Al on Si's site next to Si on N's site in β-Si3N4 (space group P63/m) (on the N site with 3 Si neighbours at a mean 1.74 Å, net spin 1 μB at charge -1 and 0 μB at charge -2) was studied in HISS (remark: one charge is never the lowest (negative U); the pair isn't bound at some charges), where its mass-weighted displacement ΔQ between the charge states (-1/-2) equals 3.83 amu^½ Å and its largest displacement of an atom between the charge states (-1/-2) equals 0.57 Å.